With r²SCAN + transition-state theory, we obtain for interstitial H in amorphous In-Zn oxide (In:Zn = 2:1) (remark: a learned potential made the glass; the activation energy is too high, to judge by measurements) a standard deviation over samples of the activation energy of the defect's diffusivity at charge +1, 100 to 400 °C of 0.20 eV.